{"compound": "NaBiO2", "space_group": "C2/c", "system": "gap: HSE06, wavelength: 589, thickness: 500", "method": "PBE with spin-orbit coupling, by independent particles and with the shift to HSE06's gap, where absorption reaches 1 per μm", "photon energy at which absorption reaches 1 per μm with spin-orbit coupling [eV]": 2.31}